[optB86b-vdW] LuNiGa (space group P-6m2, #187), constrained to the LaNiGa lattice: average DOS within approximately ±0.2 eV of the Fermi level = 0.793 states/eV per atom, average Fermi velocity = 5.030 10⁵ m/s, highest spin magnetic moment among all atomic sites = 0.000 μ_B
[PBEsol] CaCuSn (space group P4/nmm, #129): average DOS within approximately ±0.2 eV of the Fermi level = 0.515 states/eV per atom, polarization-averaged intraband plasma energy = 4.329 eV, in-plane Drude plasma frequency = 5.042 eV, bare c-axis plasma frequency ωp,c = 2.321 eV, (ρλ)_avg over directions = 15.81 10⁻¹⁶ Ω m², basal-plane ρλ = 11.73 10⁻¹⁶ Ω m²